Computed values

We ran GGA-PBEsol on Sn2Bi2S5 (Cm, #8) and found that its E_form is -0.40 eV per atom.

We ran r²SCAN on LaAuSn (F-43m) and found that its E_form is -0.97 eV per atom.

We ran MS0 on Th3Te3H3IBr2 (Cm, #8) (remark: doubtful: it includes the strain energy of another functional's geometry) and found that its E_form is -1.24 eV per atom.

We ran GGA-PBEsol on AlRh2Si (P4/mmm, #123) and found that its E_form is -0.89 eV per atom.

We ran optB86b-vdW on Na3AgAu2C6 (C2/m, #12) and found that its E_form is 0.29 eV per atom.

When In2Al5As5Bi2 (R3m, #160) is calculated with r²SCAN, the E_form is -0.35 eV per atom.

When ScGaCO (R-3m, #166) is calculated with r²SCAN, the E_form is -1.60 eV per atom.

We ran GGA-PBEsol on Sr2Y (I4/mmm, #139) and found that its E_form is 0.19 eV per atom.

When Rb2BaCd2O4 (C2/m) is calculated with r2SCAN+D3(BJ) (remark: doubtful: it includes the strain energy of another functional's geometry), the E_form is -1.64 eV per atom.

We ran vdW-DF3-opt1 on Nb5Si (Cmmm) and found that its E_form is -0.19 eV per atom.

When B4P3Sb (P3m1, #156) is calculated with r²SCAN, the E_form is -0.14 eV per atom.

We ran r²SCAN on NaKTe (F-43m, #216) and found that its E_form is -1.13 eV per atom.

We ran r²SCAN on Y3Zr2N4 (P-3m1) and found that its E_form is -1.73 eV per atom.

When CdHgSe2 (P3m1) is calculated with SOGGA11, the E_form is -0.43 eV per atom.

We ran GGA-PBEsol on TaSi5C4Ge2 (P3m1, #156) and found that its E_form is 0.18 eV per atom.

When Sc3ZnC (Pm-3m, #221) is calculated with RPA@r2SCAN, the E_form is -0.48 eV per atom.

We ran GGA-PBEsol on VInPF6 (P3, #143) and found that its E_form is -2.04 eV per atom.

When LiPS (P21/m, #11) is calculated with SevenNet-0 (machine-learned potential) (remark: doubtful: it relaxed to a cell whose proportions differ from the given one's by over 8%), the E_form is -0.68 eV per atom.

We ran r2SCAN+D3(BJ) on NaInAs2O7 (C2, #5) (remark: doubtful: it includes the strain energy of another functional's geometry) and found that its E_form is -1.67 eV per atom.

When ZrPdAuSn (F-43m) is calculated with r²SCAN, the E_form is -0.55 eV per atom.

We ran RPA@PBEsol on NbRuNiAl (F-43m) (remark: doubtful: it includes the strain energy of another functional's geometry) and found that its E_form is -0.43 eV per atom.

We ran MACE-MPA-0 (machine-learned potential) on Al4P3Sb (P3m1, #156) and found that its E_form is -0.46 eV per atom.

We ran r²SCAN on zirconium germanate (C2221, #20) (remark: doubtful: it includes the strain energy of another functional's geometry) and found that its E_form is -2.57 eV per atom.

When InGa4P5 (R3m, #160) is calculated with r2SCAN+SOC, the E_form is -0.47 eV per atom.